Computed values

* monoclinic MnCo₃B₄ [Pm]: r²SCAN density 7.30 g/cm³, energy above competing phases 55 meV/atom, cohesive energy 5.52 eV/atom, states at Fermi level 0.44 per eV per atom
* orthorhombic YGe₃ [Cmcm]: GGA-PBEsol density 6.36 g/cm³, energy above competing phases -2 meV/atom, states at Fermi level 0.30 per eV per atom
* orthorhombic La₂CdGe₃ [Pnma]: r²SCAN density 6.67 g/cm³, energy above competing phases -7 meV/atom, cohesive energy 4.20 eV/atom, states at Fermi level 0.15 per eV per atom
* orthorhombic SrZn₂O₃ [Pmn2₁]: r²SCAN density 5.34 g/cm³, energy above competing phases 76 meV/atom, cohesive energy 4.21 eV/atom
* trigonal ScTiO [P3m1]: r²SCAN density 4.43 g/cm³, energy above competing phases 122 meV/atom, cohesive energy 5.87 eV/atom, states at Fermi level 0.47 per eV per atom
* Pb2MoO5 [C2/m]: r²SCAN density 6.99 g/cm³, energy above competing phases -4 meV/atom, cohesive energy 4.96 eV/atom; vs observed: density 7.1 g/cm³ (single crystal)
* monoclinic Ca₂CoTaO₆ [P2₁/m]: r²SCAN density 5.96 g/cm³, energy above competing phases 61 meV/atom, cohesive energy 6.18 eV/atom
* Pt2Sn [I4/mmm]: r²SCAN density 14.61 g/cm³, energy above competing phases 58 meV/atom, cohesive energy 5.28 eV/atom, states at Fermi level 0.33 per eV per atom